{"formula": "La9Ga4", "sg": "I4/m, no. 87", "case": "(101) slab, 9.3-Å-thick slab", "xc": "optB88-vdW", "DOS within ~0.2 eV of E_F [states/eV per atom]": 1.166}
{"formula": "Rb6Tl3AsP2", "sg": "C2", "xc": "DFT (PBEsol)", "atomic volume [Å³/atom]": 37.5}
{"formula": "SrRh2Ga2", "sg": "Fddd, no. 70", "xc": "PET-OMat-S (machine-learned potential)", "formation energy per atom [eV per atom]": -0.68}
{"formula": "HfTi2Al4", "sg": "I4/mmm", "case": "Pb substituting for Al, 1 in 16", "xc": "DFT (r2SCAN)", "a [Å]": 6.695, "unit cell dimension c [Å]": 5.382, "doped-site bond distance d_avg, averaged over the 9 nearest neighbours [Å]": 2.864, "atomic volume change ΔΩ/Ω_0 [%]": 1.751}
{"formula": "Mo2AsS2", "sg": "P21/m, no. 11", "case": "(010) slab, 9.5-Å-thick slab", "xc": "DFT (PBEsol)", "electron work function [eV]": 4.63}
{"formula": "Pt3B2", "sg": "R-3c, no. 167", "case": "(10-10) slab, 5.1-Å-thick slab", "xc": "DFT (PBEsol)", "electron work function [eV]": 4.98}
{"formula": "Pd3Bi2S2", "sg": "I213, no. 199", "xc": "r2SCAN+rVV10", "DOS within ~0.4 eV of E_F [states/eV per atom]": 0.255}
{"formula": "Ca3PBr3", "sg": "Pm-3m, no. 221", "xc": "PET-OMAD-S (machine-learned potential)", "bulk modulus [GPa]": 41}
{"formula": "Nb2Mo3", "sg": "R-3m, no. 166", "case": "(0001) slab, 9.2-Å-thick slab", "xc": "DFT (r2SCAN)", "surface energy [J m-2]": 3.43}
{"formula": "CaMgPd2Si2", "sg": "P-3m1, no. 164", "case": "Pt-on-Pd substitution, 1 of 18 replaced", "xc": "DFT (r2SCAN)", "substitution energy [eV]": -0.65}
{"formula": "AuCu", "sg": "Pmma, no. 51", "case": "neutral missing Au atom, supercell of 32 atoms", "xc": "DFT-LDA", "DOS within ~0.4 eV of E_F [states/eV per atom]": 0.265}
{"formula": "CoAl11", "sg": "P-3m1, no. 164", "case": "Ga-on-Co substitution, 1 of 4 replaced", "xc": "hybrid DFT (HSE06)", "remark": "doubtful", "net μ_spin per cell [μB]": 3.384}
{"formula": "WFe3", "sg": "Pm-3m, no. 221", "xc": "LDA (VWN)", "magnetic moment [μB/atom]": 0.30}
{"formula": "hexagonal CrSi2", "case": "Fe-on-Si substitution, 1 of 18 replaced", "xc": "rev-vdW-DF2", "net μ_spin per cell [μB]": 3.998, "maximum local spin moment [μB]": 2.236}
{"formula": "Ta3Nb5C4N4", "sg": "Cm", "case": "O substituting for N (site 4 of 4), 1 in 12", "xc": "DFT (r2SCAN)", "a [Å]": 10.01, "unit-cell parameter b [Å]": 4.433, "unit cell dimension c [Å]": 8.905, "doped-site bond distance d_avg, averaged over the 6 nearest neighbours [Å]": 2.395, "atomic volume change ΔΩ/Ω_0 [%]": 0.505}
{"formula": "Pb4CdTe5", "sg": "C2/m, no. 12", "case": "(100) slab, 15.4-Å-thick slab", "xc": "hybrid DFT (HSE06)", "calculated smallest direct gap [eV]": 1.090}